Task: estimate the PBEsol result for Ba2SrCaTi4O12 (I4mm) (remark: doubtful: the cell and its end members may not have kept one structure).
Answer: ΔH_mix relative to BaSrTi2O6 (P4mm) and BaCaTi2O6 (P4mm) 0.657 meV per atom